Formula, Functional, Result
"Si⁰–Si²⁺–O pathway for silicon migration in model A of the thick Si(001)–SiO2 interface (case 18: r_Si–Si = 2.41 Å, θ_Si–O–Si = 135°) strained by -3.0%", "HSE06 (CP2K, on relaxed structures, arrangements: 3, auxiliary basis: admm-tz2p)", hop reaction energy (EFS − EIS) 0.270 eV
"S hopping along Si⁴⁺-O-Al(for Si⁴⁺) in amorphous SiO2, model B (across 2: Si-O-Si 117°) at -2.1% strain with charge -1", HSE, hop reaction energy (EFS − EIS) -0.130 eV
"O hop at Si(001)/SiO2 (interface model B, path O–Si⁴⁺–O around site 16, θ(Si–O–Si) = 143° and 152°, strain ε = +2.0%, charge q = +1)", "r2SCAN (VASP, relaxed, arrangements: 3)", hop reaction energy (EFS − EIS) 0.170 eV
"Si migration along the Si⁰-Si²⁺-NH path (NH replacing O) at the Si(001)/SiO2 interface (model A, entry 21, Si-Si bond length 2.36 Å, Si-O-Si bond angle 139°)", "HSE06 (CP2K, on relaxed structures)", hop reaction energy (EFS − EIS) -0.520 eV
"S diffusion step along O-Si⁴⁺-O (site 112, θ(Si-O-Si) = 148°, 144°) in an amorphous SiO2 network with a VO defect", HSE, hop reaction energy (EFS − EIS) 0.01 eV
"selenium diffusion via Si⁰–Si²⁺–O in Si(001)/SiO2 interface model A (entry 30, d(Si–Si) = 2.39 Å, ∠Si–O–Si = 141°)", "HSE06 (VASP, on a learned potential's structure, mesh: 2)", hop reaction energy (EFS − EIS) 0.960 eV
"As migration along Si³⁺–O–Si⁴⁺ in a-SiO2 with an O vacancy (across bridge 4, Si–O–Si angle 119°, charge state +1)", "HSE06 (VASP, on relaxed structures, force limit: 0.06, mesh: 1, relaxer: hse06)", hop reaction energy (EFS − EIS) 0.440 eV
"F hopping along Si⁰-Si²⁺-O at a Si(001)/SiO2 interface, model A (entry 22: Si-Si 2.38 Å, Si-O-Si 139°) with charge -1", PET-MAD (a learned potential), hop reaction energy (EFS − EIS) 0.07 eV; energy barrier for the hop 0.92 eV
"O→(NH)_O hop of C across Hf_Si (Hf for Si⁴⁺) at the Si(110)–SiO2 boundary (model A, site 8, θ(Si–O–Si) = 129°, 153°)", "r2SCAN (VASP, relaxed, arrangements: 3)", hop reaction energy (EFS − EIS) -2.10 eV
"Si hopping along B(for Si⁰)-Si³⁺-O at a Si(001)/SiO2 interface, model A (entry 25: Si-Si 2.34 Å, Si-O-Si 140°)", "r2SCAN (VASP, on a learned potential's structure, mesh: 2)", hop reaction energy (EFS − EIS) -0.810 eV
"B migration in charge state +1 along the Si⁰–Si²⁺–O path at the Si(001)/SiO2 interface (model A, entry 12, Si–Si bond length 2.33 Å, Si–O–Si bond angle 138°)", "r2SCAN (CP2K, relaxed)", hop reaction energy (EFS − EIS) -0.420 eV
germanium diffusion via O–Si⁴⁺–O around site 28 in SiO2/Si(110) interface model D (∠Si–O–Si = 158° and 135°), "r2SCAN (CP2K, relaxed, arrangements: 3)", hop reaction energy (EFS − EIS) -0.720 eV